| compound | symmetry | functional | remark | highest phonon wavenumber at q = 0 (without LO–TO splitting) [1/cm] |
|---|---|---|---|---|
| Janus SnSeS | - | r2SCAN+rVV10 | without LO-TO splitting | 318 |
| YB6 | Pm-3m | r2SCAN | without LO-TO splitting | 1346 |
| CdP4 | P2_1/c | r2SCAN | without LO-TO splitting | 479 |
| Th2PON | P3m1 | r2SCAN | without LO-TO splitting | 498 |